Calculated properties

We ran HSE on interstitial C in monoclinic HfO2 (space group P21/c) (charge +1, spin 1/2, about C1 symmetry, nucleus: O with 1 C at 1.41 Å and 3 Hf at 2.16 to 2.32 Å, 1.41 Å from the atom with the most spin) and found that its spin-up minus spin-down p occupation in the atom's PAW sphere is 0.054 electrons.